Simulation summary

DFT (PBEsol) run on VWCN (P3m1) (remark: without LO-TO splitting) finished: top optical phonon = 731 cm⁻¹